Simulation summary

Task: estimate the rev-vdW-DF2 result for the band of the O-H stretch of hydrogen-bonded OH bonded to two Hf (one mode per cell) at the reacting site before the step O-H* + O-MoO2Cl* → (O)2MoO2* + HCl (earlier: MoO2Cl2 binds at O-H and loses Cl as HCl) on (001) facet of monoclinic HfO2 hydroxylated to 7.6 bridging OH sites per nm² (computational cell 1.1 nm² in area).
Answer: avg. bond length (stretching bonds) 1.020 Å

Task: estimate the DFT-PBEsol result for the band of the Si-H stretch of SiH bonded to three Si (one mode per cell) at the reacting site before the step Cl* + H* → HCl(g) (at two top atoms that face each other across a trough (Ge-Cl and Ge-H)) on Si(110) with adsorbed H covering the rest of the surface (computational cell 1.3 nm² in area).
Answer: avg. bond length (stretching bonds) 1.505 Å

Q: What does rev-vdW-DF2 give for the band of the O-H stretch of weakly hydrogen-bonded OH bonded to Si (the higher in wavenumber of 2 such; 2 modes per cell) at the reacting site before the step O-H* + SiMe3(NC4H8) → O-SiMe2(NC4H8)* + CH4 on α-cristobalite SiO2(101) surface with 4.9 single silanol groups per nm² (computational cell 1.6 nm² in area)?
A: The avg. bond length (stretching bonds) is 0.976 Å.

Task: estimate the rev-vdW-DF2 result for the band of the antisymmetric Mo-F stretch of F bonded to Mo (mixed with the bend of OH bonded to two Al; the higher in wavenumber of 2 such; 2 modes per cell) at the reacting site after the step O-H* + MoF6 → O-MoF5* + HF on OH-terminated α-Al2O3(0001) with 15.3 bridging OH nm⁻² (computational cell 1.4 nm² in area) (remark: the product may have lower forms).
Answer: avg. bond length (stretching bonds) 1.891 Å

Q: What does r2SCAN+rVV10 give for the band of the W-F stretch of F bonded to W (one mode per cell) at the reacting site before the step WF5* → WF4* + F* (earlier: WF6 dissociates at its bond to F) on bare Ru(0001) (1.0 nm² cell)?
A: The avg. bond length (stretching bonds) is 1.850 Å and the bond-parallel Cartesian force constant k_∥ between the two bonded atoms is 27.4 eV/Å².

Q: What does HSE06-D3(BJ) give for the band of the antisymmetric Al-N stretch of NH bonded to three Al (one mode per cell) at the reacting site after the step O-H* + HfCl4 → O-HfCl3* + HCl on AlN(10-10) fully covered with Al–OH and N–H groups (one adsorbate per top-layer Al or N) (computational cell 0.9 nm² in area) (remark: the product may have lower forms)?
A: The avg. bond length (stretching bonds) is 1.877 Å.

Q: What does r2SCAN+rVV10 give for the band of the symmetric Si-Cl stretch of Cl bonded to Si (mixed with the Si-Si stretch of Si bonded to three Cl and Si; the highest in wavenumber of 3 such; one mode per cell) at the reacting site before the step O-Si(SiCl3)Cl2* + H2O → O-Si(SiCl3)Cl(OH)* + HCl (earlier: Si2Cl6 binds at O-H and loses Cl as HCl; SiCl3 = trichlorosilyl) on amorphous InGaZnO4 slab bearing 6.9 OH per square nanometer of surface (computational cell 1.2 nm² in area) (remark: one small patch, and a learned potential made the glass)?
A: The avg. bond length (stretching bonds) is 2.053 Å, the bond-parallel Cartesian force constant k_∥ between the two bonded atoms is 14.1 eV/Å² and the share of the assigned vibration in the band is 46 %.

Q: What does rev-vdW-DF2 give for the band of the symmetric N-C stretch of CH3 bonded to N (3 modes per cell) at the reacting site after the step O-H* + Hf(NMe2)4 → O-Hf(NMe2)3* + HNMe2 on Si0.5Ge0.5(100) with OH bonded to each dimer's Si and H bonded to its Ge, alternating from side to side along the dimer row (computational cell 1.2 nm² in area) (remark: one random arrangement of the alloy; the product may have lower forms)?
A: The avg. bond length (stretching bonds) is 1.453 Å.

Task: estimate the rev-vdW-DF2 result for the band of the symmetric Mo-C stretch of CH2 bonded to three Mo (mixed with the rock of CH2 bonded to three Mo; 2 modes per cell) at the reacting site after the step Me* → CH2* + H* (earlier: Me is adsorbed alone) on pristine Mo(110) (computational cell 1.1 nm² in area) (remark: the product may have lower forms).
Answer: avg. bond length (stretching bonds) 2.218 Å

Task: estimate the r2SCAN+rVV10 result for the band of the Si-Si stretch of SiH bonded to two Cl and Si (mixed with the symmetric Si-Cl stretch of Cl bonded to Si; motion of the slab's own bonds; one mode per cell) at the reacting site after the step SiH2Cl2(g) → SiHCl2* + H* (at the two atoms of one dimer (bare Si and bare Si)) on clean Si0.75Ge0.25(001)-2×1 (computational cell 2.4 nm² in area) (remark: the product may have lower forms).
Answer: avg. bond length (stretching bonds) 2.319 Å, bond-parallel Cartesian force constant k_∥ between the two bonded atoms 9.9 eV/Å² and share of the assigned vibration in the band 33 %

Q: What does r2SCAN+rVV10 give for the band of the symmetric N-H stretch of hydrogen-bonded NH2 bonded to Si (6 modes per cell) at the reacting site before the step N-H* + HfCl4 → N-HfCl3* + HCl on β-Si3N4(10-10) functionalized with NH2 at 4.5/nm² and NH at 4.5/nm² (computational cell 1.3 nm² in area)?
A: The avg. bond length (stretching bonds) is 1.017 Å, the bond-parallel Cartesian force constant k_∥ between the two bonded atoms is 39.5 eV/Å² and the H-bond length d(H···N) is 2.13 Å.

Task: estimate the DFT-PBEsol result for the band of the Mo-Cl stretch of Cl bonded to Mo (one mode per cell) at the reacting site before the step MoO2Cl* → MoO2* + Cl* (earlier: MoO2Cl2 dissociates at its bond to Cl) on bare Ir(111) (1.0 nm² cell).
Answer: avg. bond length (stretching bonds) 2.246 Å

Q: What does rev-vdW-DF2 give for the band of the symmetric C-H stretch of CH3 bonded to N (8 modes per cell) at the reacting site after the step Hf(NMe2)4 → Hf(NMe2)3* + NMe2* on bare (10-10) facet of GaN (computational cell 1.0 nm² in area) (remark: the product may have lower forms)?
A: The avg. bond length (stretching bonds) is 1.108 Å.